{"compound": "Sr₂NF", "space_group": "No. 166", "method": "optB88-vdW", "calculated VBM–CBM gap [eV]": 1.50}
{"compound": "Mg₂CdZnO₄", "space_group": "No. 156", "system": "-1% biaxial strain in the (11-20) plane", "method": "PBEsol", "remark": "without LO-TO splitting", "highest-frequency Γ mode without LO–TO splitting [1/cm]": 619}